Calculated properties

With PET-OMAD-S (machine-learned potential), we obtain for KLiCdSe2 (I-4m2) a bulk modulus of 24 GPa. With r2SCAN+D3(BJ), we obtain for TeS2 (R-3m) (-3% biaxial strain in the (0001) plane, other dimensions held) a strain energy of 18.87 meV/atom and an average in-plane stress (σ_xx + σ_yy)/2 (tensile > 0) of -4.338 GPa. With hybrid DFT (HSE06), we obtain for ordered Mg0.4Zn0.6S0.2Se0.8 (R3m) (-0.8% biaxial strain in the (10-10) plane) (remark: without LO-TO splitting) a highest phonon wavenumber at q = 0 (without LO–TO splitting) of 341 cm⁻¹. Calculations on PTeSe (C2/m) with DFT (r2SCAN) yield an average of the 6 shortest interatomic distances from the P site of 2.764 Å.